Computed values

BaCrO4 (I41/a), at 10 GPa
functional: HSE06
computed E_g: 4.10 eV
experiment: BaCrO4 (Pnma) at ambient pressure: band gap 2.6 eV

orthorhombic In2 N3 Ti1 (Cmmm, orthorhombic)
functional: WC
remark: doubtful: it includes the strain energy of another functional's geometry
ΔH_f: -0.46 eV per atom

tetragonal Au4 Cu1 Ga2 Mn1 (P4/mmm, tetragonal)
functional: PBEsol
remark: not the ground state
magnetic moment: 0.48 μB/atom

tetragonal Mn1 Pt5 Sb1 (P4/mmm, tetragonal)
functional: PBEsol
elastic modulus C44: 83.79 GPa
Poisson's ratio from the Hill-averaged bulk and shear moduli: 0.335
longitudinal sound velocity v_l (polycrystalline): 4.314 km/s
v_t (polycrystal): 2.150 km/s
Debye temperature derived from elastic moduli: 282.1 K

MgTiN2 (I-42d)
functional: PBEsol
lowest optical phonon frequency at Γ (imaginary shown as negative): 261.4 cm^-1
one-third of the trace of the high-frequency dielectric tensor: 6.646
directionally averaged long-wavelength refractive index: 2.578
birefringence (n_e − n_o): 0.181

B2GaAl2N5 (I-4m2)
functional: PET-OMat-S+D3(BJ) (machine-learned potential)
ΔH_f: -0.99 eV per atom

monoclinic Au2 Ge1 O3 (P21/m, monoclinic)
functional: rev-vdW-DF2
crystallographic density D_x: 10.01 g/cm³
mean NN distance: 1.931 Å
lattice parameter a: 2.841 Å
b-axis lattice constant: 9.896 Å
c-axis lattice parameter: 6.073 Å
angle between the a and c axes of the conventional cell: 90.32 deg

trigonal Pt2 S1 Se5 Zr1 (P3m1, trigonal)
functional: HSE06+D3(BJ)
remark: doubtful: it includes the strain energy of another functional's geometry
ΔH_f: -0.85 eV per atom